Crystal	Space group	Case	Method	Remark	Result
MgCdZn2Si2O8	C2	-0.5% biaxial strain in the (010) plane	WC	-	directionally averaged hole effective mass (harmonic mean) 3.089 m0
TiCu	P-6m2	(0001) plane strained biaxially by -2.4%, remaining dimensions unchanged	EAM (force field)	doubtful: it relaxed to a cell whose proportions differ from the given one's by over 8%	lowest ω_opt(Γ) (< 0 if imaginary) 113.1 cm-1
Cd2Hg2S3Se	P3m1	-	GGA-PBE	doubtful	Hill-averaged shear modulus GH 14.14 GPa; Young's modulus E in the Hill approximation 38.66 GPa; C11 68.81 GPa; C12 43.72 GPa; C13 32.99 GPa; C33 79.66 GPa
MnFeNi2	P4/mmm	-2% biaxial strain in the (001) plane	MACE-MPA-0 (machine-learned potential)	-	elastic strain energy 7.118 meV atom⁻¹; mean in-plane stress (negative in compression) -5.121 GPa